DFT results

compound  space group  theory  remark  mixing enthalpy with respect to Cm InGaAl2O6 and Cm ScGaAl2O6 [meV per atom]
ScInGa2Al4O12  P1  PBE  doubtful: it includes the strain energy of another functional's geometry  2.880